compound & space group & method & isotropic Poisson ratio (VRH) & polycrystalline P-wave velocity [km s⁻¹] & speed of sound (shear waves, polycrystal) [km s⁻¹] & Debye temperature from elastic constants [K] & measured \\
\hline
rock-salt KCl & Fm-3m & DFT (PBEsol) & 0.273 & 3.969 & 2.219 & 235.5 & Poisson's ratio = 0.273 (rock salt, single crystal, 298 K, Hill average of single-crystal elastic constants, ultrasonic pulse), longitudinal speed of sound = 3.947 km/s (rock salt, single crystal, 298 K, Hill average of single-crystal elastic constants, ultrasonic pulse), transverse speed of sound = 2.18 km/s (sylvite, isotropic polycrystalline average), Debye temperature = 235 K (cubic) \\